First-principles data

compound	space group	case	method	remark	result
surface reaction SiF(a) → F(a) + Si(a) on Si-terminated HfSi(210), indexed with b < c < a	-	-	RPBE//rev-vdW-DF2	not checked against measurements	ΔrE for separately adsorbed species -0.75 eV
amorphous mixed oxide of indium, gallium and zinc in the atomic proportions 1:3:6	-	O atom (bonded to 3 Zn at 1.83 to 1.95 Å), quenched sample no. 8, free of defects	HSE06 on r²SCAN geometries	such values missed their lab check; a learned potential made the glass	nuclear quadrupole coupling constant C_Q of ¹⁷O 5.36 MHz
H transport along the coincidence interface of Cu(111) with TaN(0001) of WC type, N-terminated	-	near-coincidence 4:3 cell, rotated through 30°, TaN layer under -0.6% and -0.6% in-plane strain	PBEsol	the same calculation in r2SCAN missed its lab check; an idealized interface	solute segregation energy from the preferred site in bulk copper (negative for binding) -0.42 eV
O vacancy near the Al2O3-on-Ge(001) interface after H addition to the defect	-	0.4 Å into the amorphous Al2O3 from interface 1, the upper (001) face of germanium against Al2O3	HISS	one site in one model; includes a wider rearrangement of the stack; not checked against measurements	binding energy referenced to a single H atom in vacuum (p-type limit with EF at the Ge VBM, positive for exothermic binding) 3.97 eV; hydrogen binding energy referenced to the free atom for a Fermi level in the middle of the germanium band gap (positive when bound) 3.50 eV
heavily Mg-doped GaAlAs2 (P-4m2) with 3.12% substitution on the Al sublattice (3.4×10²⁰ cm⁻³)	-	ordered alloy supercell, periodic charge-neutral doping, pristine r2SCAN lattice constants, SOC not included	r2SCAN	the same calculation in HSE06 missed its lab check	theoretical host band gap change from the same number of free holes alone (jellium countercharge, no dopant atoms) 0.007 eV; blue shift of the absorption edge of the undoped host at the same hole concentration in jellium 0.173 eV; m*h,opt of the undoped host at matched carrier density with jellium compensation 0.469 mₑ; bare plasma energy of the undoped host with the same number of holes in jellium 1.00 eV
cobalt disilicide	Fm-3m, cubic	randomly distributed Pd_Co substitutional defects, concentration 36% on the cobalt sublattice, 12.1 per 100 sites overall	PBEsol	-	density of states at the Fermi level 0.28 states/(eV atom)
amorphous mixed oxide of indium, gallium and zinc in the atomic proportions 10:1:1	-	O atom (neighbours Ga at 1.89 Å (which has 3 O), In at 2.14 Å (5 O), In at 2.29 Å (5 O), In at 2.29 Å (6 O); 2.27 Å from the defect) at an O vacancy (charge 0; the missing O was bonded to 2 In and 1 Ga; nearest metals Ga at 1.5 Å, In at 1.6 Å, In at 2.3 Å, In at 3.2 Å and In at 3.5 Å)	r²SCAN with a full core hole	such values missed their lab check; a learned potential made the glass	O K-edge absorption onset shift relative to the same atom without the defect -0.61 eV; E_centroid(with defect) − E_centroid(without defect) for the same atom's O K-edge absorption -0.31 eV
Ni3Si	Pm-3m	dissolved Bi, rich limits set by the pure elements or spontaneous vacancies, ignoring other compounds	optB86b-vdW on r²SCAN geometries	the same calculation in r2SCAN missed its lab check; this route is in doubt	equilibrium activation energy Q for diffusion via Ni vacancies in the Ni-rich limit, measured from its lowest-energy site 4.69 eV; Si-rich equilibrium activation enthalpy of diffusion via V_Ni, with its most stable site as the zero of energy 1.68 eV
tetragonal PbTiO3	P4mm	Rh on Ti's site	HSE06	less sure for a partly filled d or f shell; the host's gap is unsure	E(0/+) - E_VBM 0.44 eV; E_CBM - E(0/+) 2.68 eV; E(−/0) - E_VBM 0.82 eV; E_CBM - E(−/0) 2.30 eV
a shorted capacitor of polar (Pca21) Hf0.5Zr0.5O2 (111) between Ru(0001) electrodes	-	6 cation planes thick, ordered alloy, hcp Ru strained to fit the film, single domain, polarization counted from cubic fluorite, with Ga in place of all the outermost cations and 1/2 O removed for each outermost cation at its top interface, polarized away from the top interface	r²SCAN+rVV10	not checked against measurements	electron barrier shift ΔΦe at the upper interface (nonstoichiometric minus stoichiometric) 0.40 eV
amorphous Si2N2O with 1.7 NH2, 3.4 OH and 3.4 NH per nm²	-	Hf atom (bonded to 4 Cl, and to 2 N of the surface) of intact adsorbed HfCl4, coverage 0.85 per nm²	HSE06 ΔSCF on r²SCAN+rVV10 geometries	its lab check passed, but had no case like this; one small patch, and a learned potential made the glass; the surface is metastable, as it has a lower form; its calibration, in a metal, may not carry over; less sure for a transition metal in a compound	EB(Hf 4f7/2) (adsorbate-free surface E_vac = 0, calibrated to one experimental line) 22.25 eV
WF6 precursor or reactant on an unpassivated monoclinic ZrO2(001) surface	-	coverage 0.93 per nm², reacted: split into WOF4 (with O from the surface, on O and Zr) and 2 × F (on Zr), 2 W-F bonds opened	ωB97M-V//r²SCAN+rVV10	not checked against measurements; the surface is metastable, as it has a lower form; other products may be lower	ΔE_ads, reactive, from the gas phase (exothermic < 0) -5.76 eV
V_O defect in amorphous In-Zn oxide, In/Zn = 1/1	-	n = 25 electron-trap sites, EF = E_CBM	DD-PBE0	a learned potential made the glass; not checked against measurements	fraction of sites with stable charge state +2 56 %; fraction of sites with stable charge state 0 44 %
platinum dialuminide	Fm-3m, cubic	vacancy-mediated migration of Li, Al-site substitutional–vacancy pair, vacancy also on the Al site	RPBE on r²SCAN geometries	the same calculation in r2SCAN missed its lab check	activation energy of diffusion at a fixed vacancy concentration 0.85 eV
w-aluminum nitride	-	Si substitutional on Al complexed with an Al vacancy (SiAl–VAl), overall spin moment 2 μB when the defect charge is 0, 1 μB when it is -1	DD-r²SCAN	-	E(−/0) - E_VBM 2.57 eV; E_CBM - E(−/0) 4.08 eV
Ti2CN	I4_1/amd, tetragonal	vacancy-mediated migration of Re, alloy with ordered site occupancy, diffusing atom at a Ti lattice site, forming a pair with a missing Ti atom	PBEsol on r²SCAN geometries	the same calculation in r2SCAN missed its lab check	activation energy of diffusion at a fixed vacancy concentration 4.08 eV